monoclinic Co4Al13 (C2/m), interstitial N | r²SCAN | binding energy of one added N atom: 0.51 eV | volume that one added N atom takes up: 4.0 Å³ | change of the cell's net moment with one N atom added: 0.00 μB
Lu<sub>2</sub>W<sub>3</sub>O<sub>12</sub> (Pbcn), interstitial nitrogen (N<sub>i</sub>) | r²SCAN (remark: with one O atom pushed out of its site) | binding energy of one added N atom: -3.56 eV | volume that one added N atom takes up: -1.0 Å³
alpha-Co<sub>2</sub>Si, interstitial nitrogen (N<sub>i</sub>) | r²SCAN | binding energy of one added N atom: -1.25 eV | volume that one added N atom takes up: 8.7 Å³ | change of the cell's net moment with one N atom added: 0.64 μB
CdBeTe<sub>2</sub> (Pna2<sub>1</sub>), interstitial nitrogen (N<sub>i</sub>) | r2SCAN+rVV10 | binding energy of one added N atom: -2.05 eV | volume that one added N atom takes up: 13.9 Å³ | change of the cell's net moment with one N atom added: 1 μB
PdGe<sub>64</sub> (R-3m), interstitial nitrogen (N<sub>i</sub>) | r²SCAN | binding energy of one added N atom: -1.72 eV | volume that one added N atom takes up: 15.6 Å³ | change of the cell's net moment with one N atom added: 0.00 μB
Zr5NbC5 (C2/m), interstitial N | r²SCAN | binding energy of one added N atom: 4.49 eV | volume that one added N atom takes up: -1.2 Å³ | change of the cell's net moment with one N atom added: 0.00 μB
Ti2GeSi3 (C2221), interstitial N | r²SCAN | binding energy of one added N atom: -0.33 eV | volume that one added N atom takes up: 8.4 Å³ | change of the cell's net moment with one N atom added: 0.00 μB
ZrTiN (Pmmn), nitrogen self-interstitial (N<sub>i</sub>) | r²SCAN | binding energy of one added N atom: 3.72 eV | volume that one added N atom takes up: -1.6 Å³ | change of the cell's net moment with one N atom added: 0.00 μB